DFT results

Crystal; Space group; Functional; Permittivity at 633 nm (ε1); Permittivity at 633 nm (ε2)
CaYNiO4; I4mm, tetragonal; r2SCAN+U; 2.6; 1.6